We ran r2SCAN ΔSCF on r2SCAN+rVV10 geometries on a surface Hf atom (bonded to 4 O, and to N of the adsorbate; 0.8 Å below the adsorbate-free surface's top heavy atom) beside intact adsorbed pyridine on pristine monoclinic HfO2(001) (adsorbed at a surface density of 0.95 × 10¹⁴ per cm²) (remark: its lab check passed, but had no case like this; the surface is metastable, as it has a lower form; a bond of the surface opens; less sure for a transition metal in a compound) and found that its E_B(Hf 4f7/2) − E_B(substrate Hf 4f7/2) is 0.07 eV, its ΔBE_initial(Hf 4f7/2) vs. substrate peak is -0.15 eV and its final-state (screening) contribution to the Hf 4f7/2 binding energy shift from the substrate line is 0.22 eV.